DFT results

crystal & symmetry & case & method & remark & result & measured \\
\hline
Cu3Pt2Ir & P3m1, #156 & - & DFT (PBE) & doubtful: the k-mesh, or the interpolation on it, may be too coarse & maximum local spin moment 0.404 Bohr magnetons & - \\
InP & - & (110) film, about 8 Å thick, with N for the outermost P & DFT (PBE) & - & electron affinity χ 4.63 eV & - \\
AgAl3 & C2/m & (010) surface, 5.9 Å film & PBE+D3(BJ) & - & surface energy per unit area 1.32 J/m² & - \\
AuBr & P42/ncm & - & vdW-DF-cx & - & hole conductivity effective mass (directional harmonic mean) 0.688 m0 & - \\
ScCu2N2Cl & P-6m2 & (11-20) surface, 6.3 Å film & AM05 & doubtful: it includes the strain energy of another functional's geometry & surface energy per unit area 0.66 J/m² & - \\
Na3PaF8 & I4/mmm & neutral F vacancy, 24-atom cell, from the pure elements & SevenNet-l3i5 (machine-learned potential) & - & E_form 4.24 eV & - \\
TaAlPbBaO6 & F-43m, #216 & - & DFT (PBEsol) & - & electron effective mass m* 0.42 m0 & - \\
MgBaSi & P4/nmm, #129 & - & r2SCAN meta-GGA & - & unit-cell parameter a 4.644 Å; c-axis lattice parameter 7.856 Å; density ρ 3.718 g/cm3; average distance from each atom to its closest neighbor 3.027 Å; shortest interatomic contact 2.813 Å & a = 4.61, c = 7.87 Å (anti-PbFCl type), density = 3.76 g/cm³ (anti-PbFCl type, from cell volume, X-ray) \\
magnesium germanium nitride (11-20) surface & R-3m, #166 & 8.9 Å film & DFT (PBE) & - & E_vac − E_VBM 4.36 eV & - \\
ordered MoS1.5Se0.5 & Pmn21, #31 & substitutional Sb impurity at the Mo site (next to 3 S and 3 Se), 12.5% Sb & DFT-LDA & doubtful: the moment doesn't fit the electron count, so bands are partly filled on this k-mesh & net μ_spin per cell 0.879 Bohr magnetons; maximum local spin moment 0.163 Bohr magnetons & - \\
VScAs2Br2 & Pm, #6 & isolated sheet, 1 layer & rev-vdW-DF2 & doubtful & electron affinity χ 4.64 eV & - \\
Mg2SO & P4/mmm & Cl substituting for S, under +0.5% of biaxial strain in the (001) plane, 1 in 8 & PET-MAD-S 1.6+D3(BJ) (machine-learned potential) & - & substitution energy E_sub 0.55 eV & - \\